DFT results

We ran transition-state theory on optB88-vdW//r2SCAN+rVV10 on the reaction O-[C5H13O2Si]* + RuCp2 → O-Ru(C5H5)* + [C5H13O2Si]C5H5 (RuCp2 = bis(cyclopentadienyl)ruthenium) at a full inhibitor layer of trimethoxy(propyl)silane (bound by Si(nPr)(OMe)3 + H* → SiC5H13O2* + CH4O; 2.8 per nm²), less one molecule per cell, on amorphous SiO2 with 4.1 OH per nm² (1.45 nm² cell, gas at 10 Pa) (remark: not checked against measurements; a higher saddle may lie on the way; from a constrained structure, not a true saddle; one patch of a glass that a learned potential made; the slab has a lower form; with estimated vibrations) and found that its log10 of the rate constant from the adsorbed state in s⁻¹ at 250 °C is -24.3.

We ran transition-state theory on rev-vdW-DF2//r2SCAN+rVV10 on the reaction N-H* + Ru(EtCp)(dmpd) → N-Ru(dmpd)* + EtCpH (Ru(EtCp)(dmpd) = (2,4-dimethylpentadienyl)(ethylcyclopentadienyl)ruthenium) at a full inhibitor layer of acetic acid (bound by AcOH + NH2* → C2H3O2* + NH3; 4.3 per nm²) on a-Si3N4 surface bearing 4.3 NH2 groups and 4.3 NH groups per nm² (1.16 nm² periodic slab, gas held at 10 Pa) (remark: not checked against measurements; a spectator ligand has slipped on or left its metal; its edge-sharing tetrahedra may be unusually reactive; one patch of a glass that a learned potential made; the slab has a lower form; with estimated vibrations) and found that its log10 of the rate constant from the adsorbed state in s⁻¹ at 250 °C is -20.0.

When the reaction HexSH → C6H13S* + H* (by S-H scission; HexSH = hexanethiol) on OH-terminated amorphous HfO2 (6.7 OH nm⁻²) (1.19 nm² periodic slab, gas held at 10 Pa) is calculated with transition-state theory on rev-vdW-DF2//r2SCAN+rVV10 (remark: this method missed its lab check on sticking probabilities; one patch of a glass that a learned potential made; other bonds change too; with estimated vibrations), the log10 of the rate constant from the adsorbed state in s⁻¹ at 250 °C is 9.3.